First-principles data

Hf2TaSSe5 (space group Cm, #8); BEEF-vdW; density of states within about 0.2 eV of the Fermi energy 0.331 states/eV per atom
Ta2Nb2CrN5 (space group I4mm), (110) surface, 4.3 Å film; r²SCAN (remark: not the ground state); density of states within about 0.2 eV of the Fermi energy 0.467 states/eV per atom; degree of spin polarisation around E_F 8.15 %; maximum site-projected spin moment 2.885 μ_B
VSn2, (0001) surface slab, ca. 7 Å thick, outermost tin exchanged for lead; HSE12s (remark: doubtful); density of states within about 0.2 eV of the Fermi energy 0.384 states/eV per atom; degree of spin polarisation around E_F -40.75 %
CaCuAl (space group I4/mmm, #139); MS0; density of states within about 0.2 eV of the Fermi energy 0.324 states/eV per atom
CrRu2Zn(110) slab (space group P4/mmm, #123), film 8.1 angstroms in thickness; HISS; density of states within about 0.2 eV of the Fermi energy 0.442 states/eV per atom
MgY2Ga2 (space group P4/mbm, #127); HISS+SOC; density of states within about 0.2 eV of the Fermi energy 0.491 states/eV per atom
Zr2InAl(110) slab (space group P4/mmm, #123), film 4.3 angstroms in thickness; GGA-PBEsol; density of states within about 0.2 eV of the Fermi energy 1.919 states/eV per atom
CoPt2Al4(0001) slab (space group R-3m, #166), film 6.8 angstroms in thickness; LDA (remark: doubtful: the average over energy may be far from the value at the Fermi level itself, and can even change the other way); density of states within about 0.2 eV of the Fermi energy 0.204 states/eV per atom
La2HfZrPt2(001) slab (space group Ibam, #72), film 9.3 angstroms in thickness; GGA-PBEsol; density of states within about 0.2 eV of the Fermi energy 1.070 states/eV per atom
Pt5Ni4(100) slab (space group C2/m, #12), film 8.0 angstroms in thickness; mBEEF; density of states within about 0.2 eV of the Fermi energy 0.749 states/eV per atom; degree of spin polarisation around E_F -36.42 %; maximum site-projected spin moment 1.179 μ_B
NiCu2 (space group P-3m1), (0001) surface, 12.2 Å film; HSE12s (remark: doubtful: the run may have ended in a false, metastable or unconverged electronic or spin state); density of states within about 0.2 eV of the Fermi energy 0.416 states/eV per atom
Co3PtNi2 (space group C2/m); N12; density of states within about 0.2 eV of the Fermi energy 1.219 states/eV per atom; degree of spin polarisation around E_F -75.50 %; maximum site-projected spin moment 1.704 μ_B